DFT results

Calculations on the surface reaction cyclo[CH(CH2CH3)CH2CH2CH2CH2](ads) → cyclo[C(CH2CH3)CH2CH2CH2CH2](ads) + H(ads) on Ru(0001) with harmonic transition-state theory on RPBE//rev-vdW-DF2 (remark: the reactant is unbound in this method, so this means little) yield a log10 of the forward rate constant in s⁻¹ (200 °C) of -0.3, a log10 of the forward rate constant in s⁻¹ (300 °C) of 1.9 and a log10 of the forward rate constant in s⁻¹ (400 °C) of 3.5. With harmonic transition-state theory on optB88-vdW//rev-vdW-DF2, we obtain for hydrogen transfer from adsorbed C2H6 to the Si-terminated TiSi(210) surface (b < c < a setting) to form adsorbed C2H5 (remark: the same calculation in rev-vdW-DF2 missed its lab check on barriers) a log10 of the forward rate constant in s⁻¹ (200 °C) of 1.6, a log10 of the forward rate constant in s⁻¹ (300 °C) of 3.4, a log10 of the forward rate constant in s⁻¹ (400 °C) of 4.7, a log10 of the backward rate constant in s⁻¹ (300 °C, per site at unit coverages) of 8.0 and a log10 of the reaction probability per collision from the gas (300 °C) of -8.3. Calculations on the reaction WOCl4* + SiI3* → WOCl3* + SiClI3* on Si-terminated tetragonal WSi2(112) with harmonic transition-state theory on RPBE//rev-vdW-DF2 (remark: close to its periodic image, so may depend on the cell's size; the barrier may be far too high, as the path may not begin at the reactant's lowest pose; only an estimate, as no saddle converged; further bonds break past the saddle) yield a log10 of the forward rate constant in s⁻¹ (200 °C, per site at unit coverages) of 1.9, a log10 of the forward rate constant in s⁻¹ (300 °C, per site at unit coverages) of 3.8 and a log10 of the forward rate constant in s⁻¹ (400 °C, per site at unit coverages) of 5.2. With harmonic transition-state theory on RPBE//rev-vdW-DF2, we obtain for the reaction of adsorbed AlCl with adsorbed H to give adsorbed Al and adsorbed HCl on the Al/Co-terminated (110) surface of CoAl (remark: no saddle was found on the path) a log10 of the forward rate constant in s⁻¹ (200 °C, per site at unit coverages) of -13.3, a log10 of the forward rate constant in s⁻¹ (300 °C, per site at unit coverages) of -8.4 and a log10 of the forward rate constant in s⁻¹ (400 °C, per site at unit coverages) of -5.0. With harmonic transition-state theory on RPBE//rev-vdW-DF2, we obtain for RhH(PF3)4* → Rh(PF3)4* + H* on Al/Rh-terminated RhAl(110) (remark: further bonds break past the saddle; the reactant is unbound in this method, so this means little) a log10 of the forward rate constant in s⁻¹ (200 °C) of 4.3, a log10 of the forward rate constant in s⁻¹ (300 °C) of 5.7 and a log10 of the forward rate constant in s⁻¹ (400 °C) of 6.8. With harmonic transition-state theory on RPBE//rev-vdW-DF2, we obtain for CH3CH2CH2CH3(ads) → CH3CH2CH2CH2(ads) + H(ads) on Al-terminated RuAl(100) (remark: the reactant is unbound in this method, so this means little) a log10 of the forward rate constant in s⁻¹ (200 °C) of -5.1, a log10 of the forward rate constant in s⁻¹ (300 °C) of -2.2 and a log10 of the forward rate constant in s⁻¹ (400 °C) of -0.1. Calculations on the reaction MoOF4* + B* → MoOF3* + BF* on the Mo(110) surface with harmonic transition-state theory on RPBE//rev-vdW-DF2 yield a log10 of the forward rate constant in s⁻¹ (200 °C, per site at unit coverages) of 4.7, a log10 of the forward rate constant in s⁻¹ (300 °C, per site at unit coverages) of 6.1, a log10 of the forward rate constant in s⁻¹ (400 °C, per site at unit coverages) of 7.1 and a log10 of the backward rate constant in s⁻¹ (300 °C, per site at unit coverages) of -6.6. With harmonic transition-state theory on optB88-vdW//rev-vdW-DF2, we obtain for Co(c-C(CHCH3)CHCHCHCH)* → Co* + c-C(CHCH3)CHCHCHCH* on Co(0001) (remark: the same calculation in rev-vdW-DF2 missed its lab check on barriers) a log10 of the forward rate constant in s⁻¹ (200 °C) of 10.4, a log10 of the forward rate constant in s⁻¹ (300 °C) of 10.8, a log10 of the forward rate constant in s⁻¹ (400 °C) of 11.0 and a log10 of the backward rate constant in s⁻¹ (300 °C, per site at unit coverages) of 9.7. With harmonic transition-state theory on r²SCAN+rVV10//rev-vdW-DF2, we obtain for the reaction Ta(N(CH3)2)(NH)* → Ta(N(CH3)2)N* + H* on N-terminated ε-TaN(10-11) (remark: the same calculation in rev-vdW-DF2 missed its lab check on barriers) a log10 of the forward rate constant in s⁻¹ (200 °C) of 7.2, a log10 of the forward rate constant in s⁻¹ (300 °C) of 8.4, a log10 of the forward rate constant in s⁻¹ (400 °C) of 9.2 and a log10 of the backward rate constant in s⁻¹ (300 °C, per site at unit coverages) of -0.2. Calculations on the reaction SiHBr2* → SiHBr* + Br* on Si-terminated Mo3Si(110) with harmonic transition-state theory on optB88-vdW//rev-vdW-DF2 (remark: the same calculation in rev-vdW-DF2 missed its lab check on barriers) yield a log10 of the forward rate constant in s⁻¹ (200 °C) of 9.9, a log10 of the forward rate constant in s⁻¹ (300 °C) of 10.3, a log10 of the forward rate constant in s⁻¹ (400 °C) of 10.6 and a log10 of the backward rate constant in s⁻¹ (300 °C, per site at unit coverages) of 10.2. With harmonic transition-state theory on optB88-vdW//rev-vdW-DF2, we obtain for Rh(CH2CHCH)(CO)2* dissociation into Rh(CO)2* and CH2CHCH* on Rh(111) (remark: the same calculation in rev-vdW-DF2 missed its lab check on barriers; DFT didn't follow the whole path) a log10 of the forward rate constant in s⁻¹ (200 °C) of 6.9, a log10 of the forward rate constant in s⁻¹ (300 °C) of 8.1, a log10 of the forward rate constant in s⁻¹ (400 °C) of 8.9 and a log10 of the backward rate constant in s⁻¹ (300 °C, per site at unit coverages) of 9.1. Calculations on the reaction CHCHCHCHCCHCHCH* → CHCHCHCHC* + CHCHCH* on Al-terminated θ-CuAl2(001) with harmonic transition-state theory on RPBE//rev-vdW-DF2 (remark: the surface itself rearranges) yield a log10 of the forward rate constant in s⁻¹ (200 °C) of -0.9, a log10 of the forward rate constant in s⁻¹ (300 °C) of 1.5, a log10 of the forward rate constant in s⁻¹ (400 °C) of 3.2 and a log10 of the backward rate constant in s⁻¹ (300 °C, per site at unit coverages) of 0.3.